Calculations on the gas-phase reaction CHCCHCHCCH → CHCCHCHCC + H with a collision-limit estimate on PBE0-D3(BJ) with Lindemann falloff (remark: not checked against measurements) yield a log10 of an upper bound on the rate constant in s⁻¹ (300 °C, in 100 Pa of N2) of -30.0.